Compound	Symmetry	Method	Shear modulus of elasticity [GPa]	Elastic modulus [GPa]
cubic Ba₃Ta₄O₁₂	No. 229	DFT-r2SCAN	120	301